DFT results

MnB<sub>4</sub>O<sub>7</sub> (Cmcm) by DFT (PBEsol) -> largest local spin magnetic moment μ<sub>spin</sub> 4.481 μB
Cr<sub>2</sub>AgS<sub>4</sub> (C2/m) by HSE12 -> largest local spin magnetic moment μ<sub>spin</sub> 2.886 μB
V5O12 (P1) by r²SCAN+rVV10 -> largest local spin magnetic moment μ<sub>spin</sub> 0.673 μB
Ca<sub>2</sub>CrNbO<sub>6</sub> (P2<sub>1</sub>/c) by r²SCAN+rVV10 (remark: not the ground state) -> largest local spin magnetic moment μ<sub>spin</sub> 2.495 μB
Mn<sub>7</sub>PdN<sub>2</sub> (P4/mmm) by hybrid DFT (HSE06) -> largest local spin magnetic moment μ<sub>spin</sub> 4.235 μB
HoOH (F-43m) by hybrid DFT (HSE06) -> largest local spin magnetic moment μ<sub>spin</sub> 3.927 μB
MoPt<sub>15</sub>N<sub>32</sub> (R-3) by DFT (LDA) (remark: doubtful: the moment doesn't fit the electron count, so bands are partly filled on this k-mesh) -> largest local spin magnetic moment μ<sub>spin</sub> 1.752 μB
Cs<sub>4</sub>RhO<sub>4</sub> (C2/m) by DFT (r2SCAN) -> largest local spin magnetic moment μ<sub>spin</sub> 1.467 μB
wurtzite-derived Mg<sub>2</sub>PN<sub>3</sub>, rhenium-on-magnesium substitution (Re<sub>Mg</sub>), 1/16 substitution by N12 (remark: doubtful: differences from other cells or methods may come from unequal k-meshes, smearings or other settings) -> largest local spin magnetic moment μ<sub>spin</sub> 1.787 μB
NpO (Fm-3m) by hybrid DFT (HSE06) -> largest local spin magnetic moment μ<sub>spin</sub> 2.894 μB
LiFeSi2O6 (C2/c), (001) surface, 9.9 Å film by HLE16 (remark: not the ground state) -> largest local spin magnetic moment μ<sub>spin</sub> 3.985 μB
Mg3NiO4 (Cmmm) by SCAN -> largest local spin magnetic moment μ<sub>spin</sub> 1.660 μB
LiErNiSn (F-43m) by DFT (r2SCAN) -> largest local spin magnetic moment μ<sub>spin</sub> 2.870 μB
Ruddlesden-Popper Ba<sub>2</sub>ZrO<sub>4</sub>, tungsten-on-zirconium substitution (W<sub>Zr</sub>), 1/5 substitution by hybrid DFT (HSE06) (remark: doubtful: differences from other cells or methods may come from unequal k-meshes, smearings or other settings) -> largest local spin magnetic moment μ<sub>spin</sub> 1.413 μB
CsCl-type NpTe (110) surface, 10.4 Å slab by hybrid DFT (HSE06) (remark: doubtful: the run may have ended in a false, metastable or unconverged electronic or spin state) -> largest local spin magnetic moment μ<sub>spin</sub> 4.431 μB
LiCu<sub>3</sub>MnSe<sub>4</sub> (P-43m) by hybrid DFT (HSE06) -> largest local spin magnetic moment μ<sub>spin</sub> 4.059 μB